Calculated properties

compound & symmetry & system & theory & electron affinity [eV] \\
\hline
BaAgSF & #129 & (101) face, terminated by S over AgF, from the bulk band edges & hybrid DFT (HSE06) & 2.98 \\